{"formula": "bare W(110)", "case": "reaction Mo(C6H6)2 → C12H11Mo* + H* (by C-H scission) at a full inhibitor layer of aniline (bound by aniline → C6H6N* + ½ H2; 2.0 per nm²), less one molecule per cell,, 1.48 nm² cell", "xc": "r2SCAN+rVV10", "remark": "an unconfirmed saddle", "reacting C-H distance at the transition state [Å]": 1.46, "reacting H-W distance at the transition state [Å]": 1.82, "reacting C-W distance at the transition state [Å]": 2.16}
{"formula": "titanium monosilicide", "sg": "Pnma", "case": "F_i defect, in equilibrium with HF and H2 at 1 bar each, compound phases excluded", "xc": "r2SCAN", "remark": "not checked against measurements", "log10 of the solubility in F atoms per host atom (100 °C)": -34.9, "log10 of the solubility in F atoms per host atom (400 °C)": -21.6, "log10 of the solubility in F atoms per host atom (800 °C)": -15.3}